Computed values

formula & space group & case & theory & remark & result \\
\hline
monoclinic HfO2 & - & Mg_Hf–S_O, charge -2, on the O site with 3 Hf at 2.04 to 2.14 Å & r2SCAN & such values missed their lab check & initial-state O 1s core-level shift ΔEB with respect to the perfect crystal for the atom at 3.7 Å from the defect centre -0.49 eV; initial-state O 1s core-level shift ΔEB with respect to the perfect crystal for the atom at 3.9 Å from the defect centre -0.34 eV; initial-state O 1s core-level shift ΔEB with respect to the perfect crystal for the atom at 4.0 Å from the defect centre -0.40 eV; initial-state O 1s core-level shift ΔEB with respect to the perfect crystal for the atom at 4.9 Å from the defect centre -0.54 eV \\
monoclinic ZrO2 & P21/c & Hf on Zr's site next to Si on Zr's site, charge 0 & r2SCAN & such values missed their lab check & initial-state O 1s core-level shift ΔEB with respect to the perfect crystal for the atom at 2.9 Å from the defect centre -0.02 eV; initial-state O 1s core-level binding-energy shift relative to the perfect crystal (single atom 3.1 Å from the defect center, lower value of the 2 inequivalent sites at that distance) -0.62 eV; initial-state chemical shift of the oxygen 1s binding energy, referenced to the perfect lattice, for the atom with the higher value of 2 distinct kinds lying 3.1 Å from the centre of the defect 0.57 eV; initial-state O 1s core-level shift ΔEB with respect to the perfect crystal for the atom at 3.4 Å from the defect centre -0.12 eV; initial-state O 1s core-level shift ΔEB with respect to the perfect crystal for the atom at 3.8 Å from the defect centre 0.01 eV; initial-state O 1s core-level shift ΔEB with respect to the perfect crystal for the atom at 4.2 Å from the defect centre -0.44 eV \\
ordered Hf0.5Zr0.5O2 & Pc, No. 7 & F_O–Ta_Hf, polar orthorhombic phase, Hf and Zr in alternate (001) planes, charge -2, on the O site with 2 Hf at 2.13 to 2.25 Å and 2 Zr at 2.13 to 2.26 Å & r2SCAN & such values missed their lab check & initial-state O 1s core-level binding-energy shift relative to the perfect crystal (single atom 5.7 Å from the defect center, lower value of the 2 inequivalent sites at that distance) -0.59 eV; initial-state chemical shift of the oxygen 1s binding energy, referenced to the perfect lattice, for the atom with the higher value of 2 distinct kinds lying 5.7 Å from the centre of the defect -0.39 eV; initial-state O 1s core-level shift ΔEB with respect to the perfect crystal for the atom at 5.9 Å from the defect centre -0.45 eV \\